Bi2YSbO6 in P2/c, No. 13 by r2SCAN+U → net spin moment 0.00 μ_B/atom
AlBe2CuTe4 in I-42m, No. 121 by DD-r2SCANH with spin-orbit coupling → computed bandgap 2.30 eV
WCu6SiSe8 in F-43m, No. 216 by r2SCAN+rVV10 → formation energy per atom -0.35 eV atom⁻¹
Sc4KO6 in P2_1/m, No. 11 by DFT (r2SCAN) → volume per atom 14.1 A^3/atom
Fe2YSi2 in I4/mmm, No. 139, (001) surface by DFT (r2SCAN) → surface energy σ 1.99 J/m^2
GaGeAsO6 in P312, No. 149 by r2SCAN+rVV10 → m*_DOS,e 0.25 mₑ, density of states effective mass of holes m_dh 8.49 mₑ, minimum energy separation to the next conduction band for states near the CBM 3.97 eV, electron effective mass in the lightest direction 0.25 mₑ, m*_e along the heaviest axis 0.27 mₑ, magnitude of the exchange splitting of the conduction band edge 0.00 eV
SnWV in Cmcm, No. 63 by DFT (r2SCAN) → formation energy per atom 0.07 eV atom⁻¹
Ni31GeO32 in Pm-3m by r2SCAN+U → density ρ 6.73 g/cm³, signed distance to the hull of all other phases (positive above) 54 meV atom⁻¹
CoAc2Ge in R3m, No. 160 by r2SCAN+rVV10 → formation energy per atom -0.34 eV atom⁻¹
AlMgLiTeO6 in R3, No. 146 by DFT (r2SCAN) → formation energy per atom -2.29 eV atom⁻¹
NaNb4O5Cl in P4/mmm by DFT (r2SCAN) → volume per atom 14.5 A^3/atom
MnCrB8 in P2/m, No. 10 by DFT (r2SCAN) → volume per atom 7.3 A^3/atom
Pb3VO4(PO4) in R3, no spin by r2SCAN+rVV10 → density ρ 7.50 g/cm³, energy of cohesion 5.20 eV atom⁻¹
Al5Mg3BiTe9 in P1, No. 1 by r2SCAN+rVV10 → signed distance to the hull of all other phases (positive above) 18 meV atom⁻¹, energy of cohesion 3.37 eV atom⁻¹
Li2HgSnSe4 in Pmn21 by r2SCAN+rVV10 → density ρ 5.20 g/cm³, signed distance to the hull of all other phases (positive above) -12 meV atom⁻¹, energy of cohesion 3.07 eV atom⁻¹; vs lab value: density 5.219 g/cm³ (single crystal, calculated from X-ray cell)
MoMn5O13 in P-3, No. 147 by r2SCAN+U+rVV10 → density ρ 4.08 g/cm³, signed distance to the hull of all other phases (positive above) 167 meV atom⁻¹
SnTa3C2S2 in R-3m, No. 166 by DFT (r2SCAN) → volume per atom 15.6 A^3/atom
ZnRh2Ca2 in Immm, No. 71, neutral vacant calcium site by DFT (r2SCAN) → total magnetic moment change ΔM upon vacancy formation 0.00 μ_B
LiCd2InS4 in C2/m by HSE06+D3 → net spin moment 0.00 μ_B/atom
BiAl(AsO3)(BO3) in P21 by DD-r2SCANH with spin-orbit coupling → E_g^dir − E_g (DD-r2SCANH) 0.04 eV
Cr3MgSe4 in I4/mmm, No. 139 by DFT (r2SCAN) → formation energy per atom -0.87 eV atom⁻¹
V2Mg3O5 in C2/m, No. 12 by r2SCANh → computed bandgap 2.96 eV
Ba3PN in Pnma, No. 62 by hybrid DFT (HSE06) → computed bandgap 0.95 eV
GdN in Fm-3m by DFT (r2SCAN) → bulk modulus 159 GPa
CrBi30GdSe40S8 in P1, No. 1 by r2SCAN+rVV10 → formation energy per atom -0.41 eV atom⁻¹
strontium oxide in P2_1/c, No. 14 by hybrid DFT (HSE06) → computed bandgap 4.00 eV; vs lab value: SrO (Fm-3m): band gap 5.7 eV
GaZn4Ba4Li4K3F24 in R3m, No. 160, neutral vacant zinc site by DFT (r2SCAN) → total magnetic moment change ΔM upon vacancy formation 0.00 μ_B
NbTaHf2Ba3O12 in Cmmm, No. 65 by HSE06 (on a learned potential's structures, which DFT didn't relax again where its forces were small, with any size correction from that potential's own relaxations, and in HSE06's lattice) → HSE06 diffusion barrier for interstitial copper along the most favourable path 0.56 eV
Al2CuLiS4 in Pc, No. 7 by DFT (r2SCAN) → modulus of rigidity (G) 30 GPa, Young's modulus 79 GPa
GaTeI in P21/c, (100) surface by r2SCAN+D4 → surface energy σ 0.10 J/m^2
barium hexatitanate in P-1, No. 2 by DFT (r2SCAN) → density ρ 4.56 g/cm³, signed distance to the hull of all other phases (positive above) 1 meV atom⁻¹, energy of cohesion 6.72 eV atom⁻¹
SnNa2S3 in C2/m, No. 12, (11-1) surface by r2SCAN+rVV10 → surface energy σ 0.58 J/m^2